r2SCAN meta-GGA gives CaIn2O4 (P21/m) a ρ of 5.608 g/cm³, an average nearest-neighbour interatomic distance of 2.150 Å, a lattice parameter a of 6.279 Å, a b of 4.299 Å, a lattice parameter c of 7.359 Å and a cell angle beta (conventional cell) of 95.85 deg.

r2SCAN meta-GGA gives C2 Mo1 N1 Zr2 (#164) a ρ of 7.444 g/cm³, an average nearest-neighbour interatomic distance of 2.258 Å, a lattice parameter a of 3.239 Å, a lattice parameter c of 7.767 Å and an average distance from the Mo site to its 6 nearest neighbors of 2.235 Å.

r2SCAN meta-GGA predicts that Be4 Na1 P3 (#166) has a ρ of 2.195 g/cm³, an average nearest-neighbour interatomic distance of 2.229 Å, a lattice parameter a of 3.637 Å, a lattice parameter c of 30.10 Å and a mean first-shell distance ⟨R⟩ for the P site of 2.241 Å.

r2SCAN meta-GGA predicts that Al2 C2 Mo1 W3 (#156) has a ρ of 11.43 g/cm³, an average nearest-neighbour interatomic distance of 2.283 Å, a lattice parameter a of 2.991 Å, a lattice parameter c of 13.61 Å and an average distance from the W site to its 3 nearest neighbors of 2.121 Å.

HSE06 hybrid DFT predicts that Y4Se3STe2 (C2) has a ρ of 4.617 g/cm³, an average nearest-neighbour interatomic distance of 2.831 Å, a lattice parameter a of 6.988 Å, a b of 13.46 Å, a lattice parameter c of 6.987 Å and a cell angle beta (conventional cell) of 105.7 deg.

r2SCAN meta-GGA predicts that calcium pyrovanadate (#12) has a ρ of 3.019 g/cm³, an average nearest-neighbour interatomic distance of 1.815 Å, a lattice parameter a of 7.222 Å, a b of 9.258 Å, a lattice parameter c of 4.951 Å and a cell angle beta (conventional cell) of 102.3 deg.

r2SCAN meta-GGA gives Mo1 Pt1 Rh2 (#65) a ρ of 14.29 g/cm³, an average nearest-neighbour interatomic distance of 2.722 Å and an average nearest-neighbor distance around Mo (CN = 12) of 2.733 Å.

rev-vdW-DF2 predicts that Al1 Ge1 Se1 (#166) has a ρ of 4.021 g/cm³, an average nearest-neighbour interatomic distance of 2.456 Å, a lattice parameter a of 3.884 Å, a lattice parameter c of 33.86 Å and an average distance from the Se site to its 3 nearest neighbors of 2.495 Å.

r2SCAN meta-GGA gives Nb1 Ti1 V4 (#216) a ρ of 6.411 g/cm³, an average nearest-neighbour interatomic distance of 2.650 Å, a lattice parameter a of 7.094 Å and an average distance from the V site to its 6 nearest neighbors of 2.508 Å.

r2SCAN meta-GGA gives Fe2 Ni1 Ru5 (#139) a ρ of 11.37 g/cm³, an average nearest-neighbour interatomic distance of 2.535 Å, a lattice parameter a of 3.669 Å, a lattice parameter c of 14.66 Å and an average distance from the Fe site to its 12 nearest neighbors of 2.561 Å.

r2SCAN meta-GGA gives Cd2SSe (I-42d) a ρ of 5.140 g/cm³, an average nearest-neighbour interatomic distance of 2.578 Å, a lattice parameter a of 6.011 Å, a lattice parameter c of 12.01 Å and a shortest interatomic distance involving Cd of 2.553 Å.

r2SCAN meta-GGA predicts that Bi4 Cd2 Si1 Sn1 (#82) has a ρ of 6.980 g/cm³, an average nearest-neighbour interatomic distance of 2.780 Å, a lattice parameter a of 6.665 Å, a lattice parameter c of 12.93 Å and an average nearest-neighbor distance around Cd (CN = 4) of 2.906 Å.

r2SCAN meta-GGA predicts that Cs1 H2 I4 Rb1 (#97) has a ρ of 3.707 g/cm³, an average nearest-neighbour interatomic distance of 2.412 Å, a lattice parameter a of 8.305 Å, a lattice parameter c of 9.456 Å and an average distance from the Rb site to its 8 nearest neighbors of 3.906 Å.

r2SCAN meta-GGA gives CsScSeTe (R3m) a ρ of 4.895 g/cm³, an average nearest-neighbour interatomic distance of 3.025 Å, a lattice parameter a of 4.190 Å, a lattice parameter c of 25.74 Å and an average distance from the Sc site to its 6 nearest neighbors of 2.866 Å.

r2SCAN meta-GGA predicts that Mo1 Ta1 W2 Zr2 (#38) has a ρ of 12.71 g/cm³, an average nearest-neighbour interatomic distance of 2.735 Å, a lattice parameter a of 3.253 Å, a b of 4.749 Å, a lattice parameter c of 13.99 Å and a mean first-shell distance ⟨R⟩ for the Zr site of 3.028 Å.

r2SCAN meta-GGA predicts that rutile vanadium(IV) oxide has a ρ of 4.722 g/cm³, an average nearest-neighbour interatomic distance of 1.910 Å, a lattice parameter a of 4.540 Å, a lattice parameter c of 2.830 Å and an average distance from the V site to its 6 nearest neighbors of 1.916 Å. Experiment gives it a density of 4.67 g/cm³ (rutile) and a = 4.556, c = 2.86 Å (cell with a = b).

r2SCAN meta-GGA gives C1 Ca2 Ge1 Os2 Si1 (#8) a ρ of 7.649 g/cm³, an average nearest-neighbour interatomic distance of 2.263 Å, a lattice parameter a of 11.07 Å, a b of 4.107 Å, a lattice parameter c of 7.132 Å and a cell angle beta (conventional cell) of 129.8 deg.

r2SCAN meta-GGA predicts that C2 La1 Ta1 (#166) has a ρ of 9.776 g/cm³, an average nearest-neighbour interatomic distance of 2.363 Å, a lattice parameter a of 3.354 Å, a lattice parameter c of 17.99 Å and an average distance from the La site to its 6 nearest neighbors of 2.660 Å.

r2SCAN meta-GGA predicts that Ag2 In1 Ti1 (#225) has a ρ of 8.758 g/cm³, an average nearest-neighbour interatomic distance of 2.856 Å, a lattice parameter a of 6.596 Å and an average distance from the Ti site to its 8 nearest neighbors of 2.856 Å.

r2SCAN meta-GGA gives Al6PAs4Sb (P3m1) a ρ of 3.619 g/cm³, an average nearest-neighbour interatomic distance of 2.459 Å, a lattice parameter a of 4.037 Å, a lattice parameter c of 19.97 Å and an average distance from the Al site to its 4 nearest neighbors of 2.482 Å.

r²SCAN+rVV10 gives Pb1 Pt1 S6 Zr1 (#156) a ρ of 5.797 g/cm³, an average nearest-neighbour interatomic distance of 2.541 Å, a lattice parameter a of 3.664 Å, a lattice parameter c of 16.89 Å and an average distance from the Pb site to its 6 nearest neighbors of 2.644 Å.

r2SCAN meta-GGA gives Fe1 Nb5 (#123) a ρ of 8.490 g/cm³, an average nearest-neighbour interatomic distance of 2.783 Å, a lattice parameter a of 3.243 Å, a lattice parameter c of 9.680 Å and an average distance from the Fe site to its 8 nearest neighbors of 2.737 Å.

r2SCAN meta-GGA predicts that Cu5 Nb1 (#216) has a ρ of 8.993 g/cm³, an average nearest-neighbour interatomic distance of 2.507 Å, a lattice parameter a of 6.719 Å and an average distance from the Nb site to its 16 nearest neighbors of 2.817 Å.

r2SCAN meta-GGA predicts that MgLu2Ag (Fm-3m) has a ρ of 8.452 g/cm³, an average nearest-neighbour interatomic distance of 3.133 Å, a lattice parameter a of 7.236 Å and an average distance from the Lu site to its 8 nearest neighbors of 3.133 Å.